SiC (P3m1, No. 156) by DFT (r2SCAN) -> crystallographic density Dx 3.16 g/cm3, decomposition energy (negative if stable) 130 meV per atom, atomization energy per atom 6.31 eV per atom; vs observed: SiC (phase not stated): density = 3.21 g/cm³ (platelets), cohesive energy = 1185 kJ/mol
Ti7Ta2Sn2C6As2 (P2/m, No. 10) by DFT (r2SCAN) -> crystallographic density Dx 7.38 g/cm3, decomposition energy (negative if stable) 58 meV per atom, atomization energy per atom 6.44 eV per atom, electronic density of states at the Fermi level N(EF) 0.41 per eV per atom